Crystal & Symmetry & Method & Enthalpy of formation [eV/atom] \\
\hline
RbH₃Cl₄ & R3̄c, rhombohedral & DFT (r2SCAN) & -1.03 \\